Simulation summary

rev-vdW-DF2 gives sub-surface interstitial S below Co(0001) in its ferromagnetic state (S: 2.1 at./nm², strongest-binding site 2.15–4.3 Å deep) (remark: metastable, as a structure with a displaced host atom lies lower) a z(S) − z(top atoms of clean surface) of -2.68 angstrom, a distance between S and the closest Co atom of 1.99 angstrom, a Bader effective charge of S of -0.61 e and a magnetic moment change of the slab of -1.3 μ_B.
DFT-r2SCAN gives migration of the palladium interstitial in CuAu-I ordered InGaAs₂ (an ordered alloy, path: the lowest for long-range travel within one plane, charge 0) (remark: a rival form or path lies close; not checked against measurements) a pressure derivative of the migration barrier, dE_m/dP of 4.4 Å^3, a strain derivative of the migration barrier for biaxial strain in the (001) plane (tensile positive) of -13 meV/% and a strain derivative of the migration barrier, dE_m/dε, for uniaxial tensile stress along [100] of the tetragonal cell of -6 meV/%.
DFT-HSE06 gives the point defect Irᵢ in 4H-SiC [P6₃mc] (4H polytype, charge +2, spin 1/2, about Cs symmetry, nucleus: Si with 4 C at 1.77 to 2.05 Å and 1 Ir at 2.20 Å, 2.2 Å from the atom with the most spin, mean of 2 alike) (remark: this charge is never the stable one; sensitive to the k-mesh; the isotropic part lacks core polarization) an eigenvalue of A(²⁹Si) closest to zero of 6.47 MHz, a ²⁹Si A-tensor principal component of second-largest magnitude of 6.92 MHz and a silicon-29 hyperfine interaction along the principal axis of strongest coupling of -13.7 MHz.
DFT-r2SCAN predicts that a Si vacancy near the SiO₂/Si(111) interface (1.5 Å into the Si from interface 2, Si coordination 4) (remark: one site in one model; includes a wider rearrangement of the stack; the carrier is trapped on other atoms nearby; the same calculation in HSE06 missed its lab check) has a Fermi energy relative to the Si VBM at which charge states 0 and -1 are equally stable of 0.76 eV.
DFT-r2SCAN gives P substituting for Si at the coincidence interface of tetragonal MoSi2(110) with Ti(0001) (one solute atom per 0.71 nm², matched at 4:9 surface cells, rotated by 0.1°, Ti strained by 2.8% and 2.5%) (remark: not checked against measurements; an idealized interface, with no sites tried inside the Ti; a lower structure may exist; a lower, rearranged form isn't counted; the conductor would break within itself first) a surface segregation energy of the solute from a substitutional site in bulk MoSi₂ to the Ti fracture surface, negative when segregation is favorable of -1.32 eV.
PBEsol on HSE06 geometries gives the (W_Hf + Si_Hf) complex in HfZrO₄ [Pc] (polar orthorhombic phase, Hf and Zr in alternate (001) planes, charge +1, spin 1/2, about C1 symmetry, nucleus: W with 7 O at 1.87 to 2.36 Å, part of the defect and with the most spin) (remark: transition-metal guests' couplings missed their lab check; much of the isotropic part may be the PAW potential's error; the PAW potential made test molecules' isotropic parts too large; the orbital term is left out, and may be large; the isotropic part lacks core polarization) an isotropic component of the ¹⁸³W hyperfine interaction of -114 MHz.
r²SCAN-D4/SMD//B3LYP-D4 predicts that the aqueous cleavage of the Si-Ge bond of SiH-Ge at a corner of a ten-atom cage cut from silicon and capped with H, as on a (111) face, with Si elsewhere (a cluster model of SiGe) by HF (extra explicit waters: 3, etchant: 1 M, mechanism: associative) (remark: this method missed its lab check; no saddle was found, so a constrained structure stands in for it) has a G(TS2) − G(separated reactants) for the Si–Ge bond-breaking step at 25 °C of 113.4 kJ mol⁻¹.
DFT-HSE06 gives the (P_In + C_P) complex in InP (charge 0, spin 1/2, about Cs symmetry, nucleus: P with 1 C at 1.79 Å and 2 P at 2.37 to 2.38 Å, part of the defect, 2.6 Å from the atom with the most spin) (remark: the isotropic part lacks core polarization) a ³¹P Fermi contact hyperfine constant of 2305 MHz and a ³¹P anisotropic hyperfine coupling constant b (A∥ = a + 2b) of 42.0 MHz.
PBEsol + non-self-consistent spin-orbit coupling on rescaled r²SCAN geometries gives a free-standing 1.13 nm thick (11-20) film of MoP [P-6m2] (7 atomic layers, with 5.6 N atoms/nm² adsorbed in an ordered layer on the top face, 300 K, current along [1-100]) (remark: not checked against measurements; functionals differ widely on its moments) a ballistic-limit G/W of 4.35 G₀/nm, a ballistic conductance per unit cross-sectional area of 0.300 ×10¹⁵ S/m², a ballistic conductance per unit area relative to bulk of 0.484, a conductivity ratio σ/σ_bulk assuming equal, constant relaxation times of 0.149 and a ballistic conductance relative to the clean film along the same crystal direction of 1.28.
r²SCAN on HSE06 geometries predicts that the (V_N + O_N) complex in GaN (charge +1, spin 1/2, about Cs symmetry, nucleus: Ga with 3 N at 1.94 to 1.97 Å, 3.12 Å from the atom with the most spin, mean of 2 alike) has an e²qQ/h for ⁶⁹Ga of 34.2 MHz and an atomic spin population (Voronoi partitioning) of 0.147 electrons.
r²SCAN-D4/SMD//B3LYP-D4 predicts that the scission of the Si-N bond of SiF₃-NHSi(NH₂)₃ (a Si3N4 model cluster) by OH⁻ in aqueous solution (3 additional explicit water molecules, 1 M etchant, associative pathway, not the lowest path found) (remark: this method missed its lab check; ωB97M-V's Si-N barriers are far below those from measured etch rates) has a Gibbs energy of activation at 25 °C taken as the largest increase from the reactants or any preceding minimum of 52.0 kJ mol⁻¹.
DD-PBE0 on HSE06 geometries gives the point defect Ca_Sn in rutile SnO₂ (q = +1, S = 3/2, approximate Cs symmetry) (remark: the ground state is unsure) a total net spin on calcium atoms of -0.01 electrons, a total net spin on oxygen atoms of 3.06 electrons and a total net spin on tin atoms of -0.05 electrons.
HSE06//r²SCAN+rVV10 gives HBr-covered Cu₂O(111) (0.8 HBr/nm², initially bare) (cell area 1.24 nm²) (remark: a rebuilt layer, which a real surface needn't reach) a highest occupied state of the slab's upper half relative to the vacuum level of -5.58 eV and a vacuum-referenced CBM projected on the upper half of the slab of -4.98 eV.
HSE06 on r²SCAN+rVV10 geometries gives Al-doped polar orthorhombic ZrO₂ (Pca2₁) with Al on 12.5% of cation sites, compensating vacancies on 3.12% of O sites, and the dopants filling adjacent cation planes normal to b in turn (no applied stress, Zr₂₈Al₄O₆₂ supercell, polarity inversion in 32 f.u. via the lowest-energy unconstrained route found) (remark: the polar phase is strongly distorted) a calculated band-gap energy (at the transition state) of 5.2 eV.
transition-state theory on PBEsol with r²SCAN+rVV10's prefactor predicts that a single Co adatom on Cu(111) with 0.25 ML Ir substituted into the top layer (remark: not checked against measurements; the added element's arrangement is assumed) has a rate constant k_hop(25 °C) per path, easiest direction of 5.7 s⁻¹, a rate constant k_hop(100 °C) per path, easiest direction of 1300 s⁻¹, a rate constant k_hop(250 °C) per path, easiest direction of 600000 s⁻¹ and a rate constant k_hop(400 °C) per path, easiest direction of 1.8e+07 s⁻¹.
transition-state theory with Eckart tunneling on r²SCAN-D4//ωB97X-D3(BJ) gives the gas-phase formation of Al(CH₃)₂(PH₂) and CH₄ from Al(CH₃)₃ and PH₃ by protonolysis (remark: the same calculation in ωB97M-V missed its lab check on rates) a log10 k at 100 °C (high-pressure limit, k in cm³ molecule⁻¹ s⁻¹) of -21.5, a log10 k at 200 °C (high-pressure limit, k in cm³ molecule⁻¹ s⁻¹) of -19.8, a log10 k at 300 °C (high-pressure limit, k in cm³ molecule⁻¹ s⁻¹) of -18.6 and a log10 k at 400 °C (high-pressure limit, k in cm³ molecule⁻¹ s⁻¹) of -17.7.
DFT-HSE06 predicts that the point defect B_Sn in Zn₂SnO₄ [P4₁22] (remark: not converged with the cell's size; the carriers may be the host's own; a charge may not be stable; the host's gap may be too narrow; not checked against measurements) has a (+3/+2) CTL above the VBM of 0.55 eV and a (+3/+2) CTL below the CBM of 2.76 eV.
r²SCAN+rVV10 predicts that rearranged clean β-Si₃N₄(0001) following N → 3 Br substitution at 4.0 sites/nm² (cell area 1.50 nm²) (remark: a rebuilt layer, which a real surface needn't reach) has an avg. Bader partial charge prior to modification, surface Si binding 1 added Br of 3.14 e, a q_Si from Bader analysis, averaged over surface Si with 1 bonded added Br, after modification of 3.10 e, a mean interatomic distance, prior to modification, along the Si–N back bonds that stay intact, for surface Si binding 1 added Br of 1.766 angstrom and a final mean length of surviving Si–N back bonds at surface Si coordinated by 1 added Br of 1.720 angstrom.
DFT-PBEsol predicts that interstitial O in ZnTe [F-43m] (in the lowest form on its migration path) (remark: not checked against measurements) has a relaxation volume ΔV_rel of the 0 charge state of 12.7 Å^3.
r²SCAN with a full core hole gives an O atom (neighbours Ga at 1.81 Å (which has 4 O), In at 2.14 Å (5 O), In at 2.17 Å (4 O); 3.38 Å from the defect) at an O vacancy (charge 0; the missing O was bonded to 3 In; nearest metals In at 1.8 Å, In at 2.0 Å, In at 2.5 Å, Zn at 3.4 Å and Ga at 3.5 Å) in amorphous In-Ga-Zn oxide (In:Ga:Zn = 2:3:1) (1 eV broadening, energy scale calibrated to ZnO's measured peak) (remark: such values missed their lab check; a learned potential made the glass) an O K-edge absorption onset at a cross section of 0.25 Mb of 531.43 eV, a centre of gravity of the oxygen K-edge X-ray absorption spectrum over 528–548 eV of 538.94 eV, a X-ray absorption peak energy Ep (O K edge, 1st of 3 peaks) of 535.7 eV, an O K-edge NEXAFS peak energy (2nd peak out of 3) of 537.6 eV and an O K-edge absorption peak energy (3rd of 3 peaks) of 545.2 eV.
rev-vdW-DF2 gives the band of the Si-O stretch of OH bonded to Si (mixed with the motion of the slab's own bonds; the higher in wavenumber of 2 such; one mode per cell) at the reacting site after the step O-Ru(C5H5)* + H2O → O-Ru(OH)* + CpH (earlier: RuCp2 binds at O-H and loses Cp as CpH) on OH-terminated α-cristobalite SiO₂(101) with 4.9 single Si-OH groups per nm² (simulation cell of 1.6 nm²) (remark: such values missed their lab check in r2SCAN+rVV10; the product may have lower forms) a harmonic normal-mode frequency of 999 cm-1.
DFT-r2SCAN gives the (Hᵢ + Ba_Hf) complex in m-HfO₂ (charge -3, on the O site with 3 Hf at 2.04 to 2.14 Å, atom: Ba with 7 O at 2.37 to 2.70 Å and 1 H at 2.57 Å, part of the defect) a ground-state Bader charge of Ba of 1.54 e.
binary-encounter-Bethe (BEB) theory on G0W0 levels//ωB97X-D3(BJ) predicts that gaseous InBr3(NHMe2) (name: tribromo(dimethylamine)indium) (remark: not checked against measurements) has a total electron-impact ionization cross section at 12 eV of 1.61 Å², a total electron-impact ionization cross section at 15 eV of 5.31 Å², a total electron-impact ionization cross section at 20 eV of 11.1 Å², a total electron-impact ionization cross section at 30 eV of 18.7 Å², a total electron-impact ionization cross section at 50 eV of 24.3 Å² and a total electron-impact ionization cross section at 70 eV of 25.1 Å².
dielectric-dependent range-separated hybrid r²SCAN predicts that Mn_B defect in a freestanding h-BN monolayer has a stable charge state at midgap Fermi level of 0.00 e, a highest stable charge state of 1 e and a smallest stable q (signed) of -1 e.
DFT-PBEsol predicts that the band of the antisymmetric Ru-O stretch of O bonded to three Ru and Si (one mode per cell) at the reacting site after the step SiMe3(NMe2) → SiMe3* + NMe2* on O/Ru(0001) at θ = 1/4 ML, hcp hollow sites, (2×2) (simulation cell of 1.0 nm²) (remark: the product may have lower forms) has a ⟨d⟩ of the stretching bonds of 2.185 angstrom.
G0W0@ωB97X-D3(BJ)//ωB97X-D3(BJ) gives gaseous AlOCl (name: chlorooxoaluminium) (remark: not checked against measurements) an EB of occupied level 2 (numbered from the HOMO, degenerate levels grouped) of 11.5 eV, an EB of occupied level 3 (numbered from the HOMO, degenerate levels grouped) of 13.8 eV, an EB of occupied level 4 (numbered from the HOMO, degenerate levels grouped) of 15.8 eV, an EB of occupied level 5 (numbered from the HOMO, degenerate levels grouped) of 26.7 eV and an EB of occupied level 6 (numbered from the HOMO, degenerate levels grouped) of 26.8 eV.
binary-encounter-Bethe (BEB) theory on G0W0 levels//ωB97X-D3(BJ) predicts that gaseous MnI(CO)5 (name: pentacarbonyliodomanganese) (remark: not checked against measurements) has a total electron-impact ionization cross section at 10 eV of 0.636 Å², a total electron-impact ionization cross section at 12 eV of 2.03 Å², a total electron-impact ionization cross section at 15 eV of 3.86 Å², a total electron-impact ionization cross section at 20 eV of 7.74 Å², a total electron-impact ionization cross section at 30 eV of 14.9 Å² and a total electron-impact ionization cross section at 50 eV of 21.2 Å².
DFT-r2SCAN gives B on Al's site next to a vacancy of N in wurtzite AlN [P63mc] (charge +3, Cs symmetry, local vibrational mode: the 2nd highest of 2) (remark: may lie within the host's longitudinal optical band) a mode frequency (harmonic) of 952 cm-1 and a harmonic vibrational frequency with the defect's ¹¹B replaced by ¹⁰B of 979 cm-1.
r²SCAN+rVV10 gives the etch step (*Ge)GeCl3 + Cl2(g) → *GeCl + GeCl4(g) (Cl2 breaking the last Ge-Ge back bond; once the site has reacted with 2 Cl2) on Si₀.₅Ge₀.₅(100)-(2×1):Cl (one Cl per dimer atom) (on the Ge atom starting with three Ge–Cl bonds (2.17, 2.17, 2.19 Å) and one Ge–Ge bond (2.57 Å), rupture of the 2.57 Å bond, 1.22 nm² per cell) (remark: includes the strain of a crowded layer; its k-points omit Γ, so the gap may be too wide; one random arrangement of the alloy) a vacuum-referenced highest occupied eigenvalue of the slab prior to the step of -6.57 eV and a pre-reaction lowest unoccupied energy level of the slab with respect to vacuum of -5.01 eV.
HSE06 ΔSCF gives an O atom (bonded to 1 Ga at 1.80 Å, 1 Hf at 1.98 Å and 1 In at 2.23 Å; 2.2 Å from the defect's centre; 0.8 Å into the amorphous InGaZnO4 from the interface) at an O vacancy (charge +2; 0.9 Å into the amorphous InGaZnO4 from the interface) in a stack of amorphous HfO₂/amorphous InGaZnO₄ heterostructure (remark: atoms' shifts narrowly missed their lab check; one small model of the interface; includes a wider rearrangement of the stack) an O 1s chemical shift relative to the same atom in the absence of the defect of 0.35 eV.
LAK on r²SCAN geometries gives an O atom (bonded to 1 In and 2 Zn; 3.56 Å from the defect) at an O vacancy (charge +2; the missing O was bonded to 1 In and 2 Zn; nearest metals Zn at 2.0 Å, In at 2.1 Å, Zn at 2.4 Å, Zn at 3.4 Å and Zn at 3.4 Å) in amorphous In-Zn oxide (In:Zn = 1:1) (remark: such values missed their lab check; a learned potential made the glass; includes a lasting rearrangement of the glass) a C_Q(¹⁷O) of 4.44 MHz.
optB88-vdW//rev-vdW-DF2 gives the reaction Al(CH3)2Cl* → Al(CH3)Cl* + CH3* on Al-terminated RuAl(100) precovered with 1.9 chd per nm² (1.61 nm² cell, chd: 1,3-cyclohexadiene) (remark: the same calculation in rev-vdW-DF2 missed its lab check on clean surfaces' barriers; the clean surface's cell may differ in width) a change in transition-state energy from the clean surface, with both energies relative to the gas of 0.03 eV.